First-principles data

vacancy-compensated monoclinic P21/c HfO2 (12.5 cation% Y, 3.12% of O sites vacant) with the dopants in successively filled adjacent cation layers perpendicular to [010] of the polar phase, σ = 0, Hf28Y4O62 supercell | r²SCAN+rVV10 | mean Born charge of yttrium 3.88 e | mean Born charge of hafnium 5.07 e | mean Born charge of oxygen -2.54 e